Computed values

Q: What does r²SCAN give for Ni2Pd5Al [Pbam]?
A: The theoretical band gap is 0.0 eV.

Q: What does r2SCAN+U give for ordered Mg0.5Zn0.5Ni2O4 [C2/m]?
A: The gap slope with pressure is -20.4 meV/GPa, the theoretical gap slope with log volume is 3.12 eV, the theoretical least direct gap slope with log volume is 3.01 eV, the log moment slope with log volume is -0.06 and the hydrostatic bulk modulus is 153 GPa.

Q: What does r²SCAN give for CaTi2Pt2 [I4/mmm]?
A: The interband ε2 (3 eV) is 8.1 and the interband ε2 (5 eV) is 13.

Q: What does r²SCAN give for TlHgVO5 [C2/c]?
A: The mean Bader basin volume (Tl) is 15.4 Å³, the mean Bader basin volume (Hg) is 20.4 Å³, the mean Bader basin volume (V) is 7.6 Å³ and the mean Bader basin volume (O) is 15.0 Å³.